Computed values

We ran r²SCAN ΔSCF on r²SCAN+rVV10 geometries on a surface Co atom (bonded to 7 Si, and to Br of the adsorbate; 0.5 Å below the adsorbate-free surface's top heavy atom; one of 2 alike) beside reacted Br2 (split into 2 × Br (on Co and Si)) on clean CoSi₂(111) surface with Si–Co–Si trilayer termination (at a coverage of 0.91/nm²) (remark: its lab check passed, but had no case like this; other products may be lower) and found that its Co 2p3/2 binding energy shift relative to the substrate peak is -0.31 eV, its Co 2p3/2 core-level shift excluding final-state screening, relative to the same line of the substrate is -0.13 eV and its Co 2p3/2 final-state shift vs. the substrate line is -0.18 eV. When Ag_4/GaN(101̄0) (clean surface) (lowest-energy structure found, unreacted with the surface) is calculated with r²SCAN+rVV10 (remark: this method missed its lab check), the Eb = [n E_adatom/slab − E_cluster/slab − (n − 1) E_slab]/n is 0.65 eV, the energy to remove one atom from the cluster as an isolated adatom is 0.86 eV, the energy per atom above the bulk-metal reference is 0.83 eV, the cluster binding energy per atom with respect to atoms in vacuum (> 0 if bound) is 2.35 eV and the splitting energy into 2-atom + 2-atom adsorbed clusters is 0.53 eV.